First-principles data

[HSE06-D3(BJ) on r2SCAN+rVV10 geometries] bilayer of MoSiGeN4 (N-Si-N-Mo-N-Ge-N from the bottom) on WSi2N4 in AbBcBbA CaAbAaC stacking, stacking listed bottom to top, anions in uppercase, layers strained to a common in-plane lattice constant (remark: not checked against measurements; sensitive to the layer spacing, which this method didn't relax): energy referenced to the AbBcBbA BcCaCcB stacking configuration = 0.22 meV per unit cell
[LDA] a bilayer of WSiGeN4 (N-Si-N-W-N-Ge-N from the bottom) midway between AbBcBbA BcCaCcB and AbBcBbA CaAbAaC stacking, sites lettered from the bottom, anions in capitals (remark: not checked against measurements): energy referenced to the AbBcBbA BcCaCcB stacking configuration = 8.74 meV per unit cell, vdW gap d_vdW (atomic plane to atomic plane) = 3.036 Å, change in electrostatic potential from the bottom vacuum to the top vacuum = -992.0 mV